Calculations on a C atom (bonded to 4 Si at 1.83 to 1.90 Å; 2.2 Å from the defect's centre; 4.0 Å into the 4H-SiC from the interface at the Si face (0001) of 4H-SiC) at interstitial H (charge -1; 2.5 Å into the 4H-SiC from the interface at the Si face (0001) of 4H-SiC) in a stack of nitrided SiO2 on the polar faces of 4H-SiC with hybrid DFT (HSE06) (remark: one small model of the interface) yield an intrinsic-atomic-orbital (IAO) charge of C (ground state) of -1.10 e.